Computed values

Within PBEsol ΔSCF on r2SCAN+rVV10 geometries, a surface Hf atom (bonded to 7 O; 1.6 Å below the adsorbate-free surface's top heavy atom) beside intact adsorbed CO on hydroxylated monoclinic HfO2(-111), with 2.3 terminal OH and 2.3 bridging OH per nm² (coverage 0.76 per nm²) (remark: its lab check passed, but had no case like this; its calibration, in a metal, may not carry over; less sure for a transition metal in a compound) is found to have a binding energy Eb of the hafnium 4f7/2 level with respect to the vacuum level of the surface without adsorbates (calibrated to one measured line) of 21.28 eV.

A Hf atom (in a molecule with no bond to the surface; bonded to O and 11 C) of intact adsorbed Hf(MeCp)2Me(OMe) on amorphous SiO2 surface at a coverage of 4.1 Si-CH3 groups per nm² (areal coverage of 0.69 per square nanometer) was studied in PBEsol ΔSCF on r2SCAN+rVV10 geometries (remark: its lab check passed, but had no case like this; one small patch, and a learned potential made the glass; its calibration, in a metal, may not carry over; less sure for a transition metal in a compound), where its binding energy Eb of the hafnium 4f7/2 level with respect to the vacuum level of the surface without adsorbates (calibrated to one measured line) equals 19.84 eV.